N_O defect in amorphous InGaZnO4, mean over sites
functional: HSE06 (relaxed in HSE06)
remark: a learned potential made the glass; not checked against measurements, and a related check on crystals missed
defect correlation energy U_eff: 0.15 eV